Cl6CsNpSr in P-31c, trigonal / r²SCAN+rVV10 / calculated VBM–CBM gap 2.00 eV
K4Ho3BiTe8 in R-3m / r²SCAN+rVV10 / conduction-band effective mass 0.65 mₑ
YPt2In3 in P6/mmm / DFT (r2SCAN) / V_zz(Y) 5.82 ×10²¹ V/m² / yttrium electric field gradient (EFG) asymmetry parameter 0.00 / V_zz(In) -12.6 ×10²¹ V/m² / indium electric field gradient (EFG) asymmetry parameter 0.53 / In quadrupolar coupling magnitude 236 MHz / highest nuclear quadrupole resonance frequency of indium 38.4 MHz
Ca2Cu2Sn in C2/c, monoclinic / DFT (r2SCAN) / average Bader charge of Ca 1.34 e / average Bader charge of Cu -0.75 e / average Bader charge of Sn -1.18 e